Formula & Space group & System & Functional & Result \\
\hline
rhombohedral CsAuF$_{6}$ & R$\bar{3}$m & (11$\bar{2}$0)-oriented surface, 12.1 Å thick & hybrid DFT (HSE06) & ionization potential 10.4 eV \\
MnPt6Ni5 & P2/m & - & PBEsol+SOC & density of states within about 0.4 eV of the Fermi level 1.470 states/eV per atom; largest spin moment on one atom 3.181 μB; largest orbital moment on one atom, in size 0.088 μB \\
CaGa4O7 & C2/c & Re substituting for Ga (site 2 of 2), 1 in 8 & RS-DDH & calculated gap between filled and empty levels 2.891 eV; net spin moment of the cell 2 μB; largest spin moment on one atom 1.035 μB \\
hexagonal KVSe$_{2}$ & P6$_{3}$/mmc & (11$\bar{2}$0)-oriented surface, 6.9 Å thick & DFT (r2SCAN) & mean distance to the nearest neighbour 2.610 Å; distance between the film's outermost nuclei 7.183 Å; shortest distance between two atoms 2.309 Å \\